CaV2O4 (space group Pnma), element: V
functional: PBEsol+U+V (U and V by linear response)
maximum local magnetic moment (PBEsol+U+V): 1.51 Bohr magnetons

Fe13Ti7O30 (space group P1, no. 1), element: Fe
functional: PBEsol+U+V (U and V by linear response)
maximum local magnetic moment (PBEsol+U+V): 3.82 Bohr magnetons